DFT results

Calculations on MgInAlO4 (space group R3m) (uniaxial strain ∥ [0001]: +3%) with MS0 yield a volume of 11.3 Å³ per atom.

Calculations on WMoN (space group P4/nmm) (with the lattice vectors of VMoN) with HSE06 yield a DOS near EF (about ±0.2 eV) of 0.297 states/eV per atom.

Calculations on In2Al2N3P (space group Cm) (uniaxial strain ∥ [001]: +0.5%) with HSE03 yield a volume of 15.1 Å³ per atom.

With r²SCAN, we obtain for Rb2HfCl2I4 (space group C2/m) (uniaxial strain ∥ [100]: -1%) a strain energy of 0.261 meV per atom and a uniaxial stress (+ tensile, − compressive) of -0.226 GPa.

Calculations on CoGa2Se4 (space group I-42m) (ε_biax = +1.5% in the (001) plane) with r²SCAN yield a magnetic moment of 0.00 μ_B/atom.

With PBEsol, we obtain for LaPtSi (space group I41md) a minimum optical phonon frequency ω_min at the Γ point (imaginary modes negative) of 66.91 cm⁻¹.

With PET-OMAD-S (machine-learned potential), we obtain for BiInSb2Te6 (space group Imm2) (remark: without LO-TO splitting) a maximum zone-center phonon frequency (no LO-TO splitting) of 141 cm⁻¹.

Calculations on LuCu4In (space group F-43m) (ε_biax = +3.6% in the (001) plane) with OFR2 yield a volume of 15.3 Å³ per atom.